Computed values

Q: What does DFT-LDA give for V₉Te₅Se₃ in P1, no. 1 (remark: doubtful: the cells may differ in a second way, such as a distortion that only some of them made, so their differences needn't come from the stated change)?
A: The density of states N(E) averaged over approximately E_F ± 0.4 eV is 0.710 states/eV per atom.